With r2SCAN+rVV10, we obtain for RuO4 adsorbed on a full inhibitor layer of butyltrihydroxysilane (bound by Si(nBu)(OH)3 → SiC4H11O3* + H*; 2.8 per nm²), less one molecule per cell, on SiOCH, modeled as methylated amorphous SiO<sub>2</sub> with 2.8 Si-CH<sub>3</sub> and 1.4 OH per nm² (supercell area of 1.45 nm²) (remark: not checked against measurements; one patch of a glass that a learned potential made; the slab may have a lower form) a molecular adsorption energy (negative if bound) of -0.83 eV.

With optB88-vdW//r2SCAN+rVV10, we obtain for H2 adsorbed on amorphous Si3N4 with 4.3 NH2 and 4.3 NH per nm², carrying the product of N-H* + Mo(NtBu)2(NMe2)2 → N-Mo(NtBu)2(NMe2)* + HNMe2 (supercell area of 2.33 nm²) (remark: not checked against measurements; one patch of a glass that a learned potential made; the slab has a lower form) a molecular adsorption energy (negative if bound) of -0.12 eV.